niobium disulphide (NbS$_{2}$), vanadium on the Nb site in a sheet, site fraction 1/12 / MACE-MPA-0 (machine-learned potential) / substitution energy: 0.6 eV
InAl$_{3}$N$_{2}$P$_{2}$ (space group P3m1), Ga on the Al site (Ga$_{Al}$) (site 2 of 3), site fraction 1/12 / PET-OMAD-S (machine-learned potential) / substitution energy: 1.0 eV
Ge$_{7}$S$_{2}$Te$_{5}$ (space group Cm), Bi on the Te site (Bi$_{Te}$) (site 3 of 5), site fraction 1/15 / PET-OMat-S (machine-learned potential) / substitution energy: 0.9 eV
Ga4Al3P7 (space group R3), As substituting for P (site 3 of 3), 1 in 21 / rev-vdW-DF2 (remark: doubtful: it includes the strain energy of another functional's geometry) / substitution energy: 0.2 eV
ZrNi$_{2}$Si$_{2}$ (space group I4/mmm), Re on the Ni site (Re$_{Ni}$), site fraction 1/10 / PET-OMat-S (machine-learned potential) / substitution energy: 1.4 eV
LaTa2N4 (space group Cmcm), Lu substituting for La, 1 in 6 / HSE06 hybrid DFT / substitution energy: -0.3 eV
Sc$_{2}$Ge$_{3}$S$_{3}$Te$_{3}$ (space group R3m), Mg on the Sc site (Mg$_{Sc}$) (3-fold site), site fraction 1/6 / rVV10 / substitution energy: 0.7 eV
Mg$_{4}$Pd$_{3}$ (space group R-3), Li on the Pd site (Li$_{Pd}$), site fraction 1/12 / DFT (PBEsol) / substitution energy: 1.1 eV
PtNi3Si5 (space group P3m1), In substituting for Si (site 5 of 5), 1 in 20 / DFT-LDA (remark: doubtful: it includes the strain energy of another functional's geometry) / substitution energy: 1.5 eV
α′-Ag3In (space group Pm-3m), Sr substituting for Ag, 1 in 24 / PET-OMat-S (machine-learned potential) / substitution energy: -0.2 eV
PtNi$_{5}$Sn$_{2}$ (space group I4/mmm), Ge on the Sn site (Ge$_{Sn}$), site fraction 1/8 / PET-OMAD-S (machine-learned potential) / substitution energy: -0.2 eV
InAgCs2Cl6 (space group #139), Se_Cl defect, 1 in 18 / PET-OMat-S (machine-learned potential) / substitution energy: 2.7 eV